When an O atom (of a hydroxyl; neighbours Zn at 1.98 Å (which has 4 O), In at 2.20 Å (6 O), In at 2.46 Å (6 O); H at 0.980 Å; 0.98 Å from the defect) at interstitial H (charge +1; as a hydroxyl; nearest metals Zn at 2.4 Å, In at 2.7 Å, In at 2.9 Å, Zn at 2.9 Å and In at 2.9 Å) in amorphous-phase InGaZnO4 is calculated with HSE06 ΔSCF on r2SCAN geometries (remark: a learned potential made the glass; includes a lasting rearrangement of the glass; without the cell's charged background, about 0.2 eV higher per unit of positive charge), the ΔBE(O 1s) relative to the O mean in the defect-free film is 1.44 eV.
We ran r2SCAN ΔSCF on r2SCAN+rVV10 geometries on an O atom (bonded to C, and to Si of the surface) of intact adsorbed acetic acid on dried a-SiO2 slab with a free OH coverage of 1.4 nm⁻² and strained Si exposed at the surface (adsorbate coverage of 0.69 per nm²) (remark: not checked against measurements; one small patch, and a learned potential made the glass; the surface is metastable, as it has a lower form; at best metastable, as a reacted form is lower) and found that its O 1s core-level shift with respect to C-bound O in gaseous AcOH is 1.88 eV, its initial-state contribution to the oxygen 1s chemical shift from oxygen bonded to carbon in AcOH vapour is 2.96 eV and its final-state effect on the O 1s core-electron binding energy shift from O bonded to C in gaseous AcOH is -1.08 eV.